Computed values

PET-MAD-S 1.6 (machine-learned potential) gives NaS (P63/mmc) an energy relative to the P-62m phase of 662.0 meV per atom.